Calculated properties

SnSiGe2O8 in C2/m, C2/m site ordering, fraction of unlike pairs = 33% | LDA (remark: doubtful: it includes the strain energy of another functional's geometry) | energy relative to the P-1 order: 28.92 meV/atom